ε-Cu3Sb(100) surface (8.6 Å film) was studied in PW91, where its electronic DOS in a window of about ±0.2 eV centered on the Fermi energy equals 0.217 states/eV per atom. Within r2SCAN, rhombohedral LuNi2Sb2Sc(11-20) surface (R3m, rhombohedral) (4.3 Å film) is found to have an ionisation energy of 3.70 eV. A vanadium substitutional on Zr (4-fold site) in tetragonal GeO8Zr3 (I-42m, tetragonal) (16.7% V) was studied in PBE, where its unit-cell parameter a equals 4.997 Å, its cell length c equals 10.62 Å, its average distance from the impurity site to the 4 nearest atoms equals 1.860 Å and its relative change in mean atomic volume equals -1.716 %. Sn_Ga (site 3 of 3) in trigonal AlAs3Ga3Sb (P3m1, trigonal) (1 in 12) was studied in PBE, where its unit-cell parameter a equals 4.182 Å, its cell length c equals 13.66 Å, its average distance from the impurity site to the 4 nearest atoms equals 2.689 Å and its relative change in mean atomic volume equals 1.857 %. Within rev-vdW-DF2, P_Se in hexagonal HfReS2Se2 (P-6m2, hexagonal) (under +2.4% of biaxial strain in the (0001) plane (on the ordered crystal's own axes), 1 in 8) is found to have a substitution energy of 1.75 eV. Within PBE+D3(BJ), trigonal Al6As2PSb3 (P31m, trigonal) is found to have a m_h* (harmonic average over directions) of 0.249 m₀ and an Al2AsSb–Al2PSb mixing energy (P3m1 endmembers as reference) of -1.433 meV atom⁻¹. orthorhombic N3NbTa2(010) surface (Amm2, orthorhombic) (7.3 Å film) was studied in PBE, where its electronic DOS in a window of about ±0.2 eV centered on the Fermi energy equals 0.528 states/eV per atom. Within PBEsol, the (11-20) surface of Li3LaCSe (P3m1) (6.1 Å film) is found to have an electron affinity χ of 2.25 eV. Within SCAN, N substituting for C (next to 4 Hf and 2 V) in VHf2NbC4 (Pmmm) (12.5% N) is found to have an electronic DOS in a window of about ±0.4 eV centered on the Fermi energy of 0.291 states/eV per atom. A sheet of monoclinic S4SnTi (C2/m, monoclinic) (1 layer) was studied in PBE+D3(BJ), where its work function equals 6.30 eV. Within r2SCAN, orthorhombic AlAs3GaIn(110) surface (C2221, orthorhombic) (5.5 Å film) is found to have an ionisation energy of 4.32 eV. Cs4SnGeI7Cl5 (P1) was studied in PET-OMAD-S (machine-learned potential), where its speed of sound (shear waves, polycrystal) equals 0.969 km s⁻¹ and its Debye temperature Θ_D from the average sound velocity equals 95.91 K. In experiments on InP (F-43m), the surface energy is 0.86 J/m² ((110) face, fracture surface energy). wurtzite InP(10-10) surface (P63mc, hexagonal) (7.1 Å film) was studied in RPBE+D3 (remark: doubtful: it includes the strain energy of another functional's geometry), where its surface energy γ equals 0.63 J/m2. In experiments on Ti (P63/mmc), the work function is 4.16 eV (mean of literature values). The (10-10) surface of Ti (P6/mmm) (10.6 Å film) was studied in PBE, where its work function equals 3.51 eV. Within LAK, the (100) surface of SnSiO4 (P-421m) (6.8 Å film) (remark: doubtful: it includes the strain energy of another functional's geometry) is found to have a surface energy γ of 1.04 J/m2. Within MACE-MPA-0 (machine-learned potential), V_Ge⁰ (site 1 of 2) in monoclinic Ge2N8Si3Sn (Pm, monoclinic) (28-atom cell, from the pure elements) is found to have a defect formation enthalpy ΔH_f of 7.83 eV.